DFT results

Formula  Space group  System  Functional  Closest iridium–oxygen distance, charge state +3 [Å]  Δr(Ir) from the lattice site, q = +3 [Å]  Closest iridium–oxygen distance, charge state +2 [Å]  Δr(Ir) from the lattice site, q = +2 [Å]  Closest iridium–oxygen distance, charge state +1 [Å]  Δr(Ir) from the lattice site, q = +1 [Å]
MgZnO2 (magnesium zinc oxide)  Pmc2_1, No. 26  Ir-for-Mg substitution, an ordered alloy  HSE06  1.83  0.36  1.92  0.40  2.01  0.41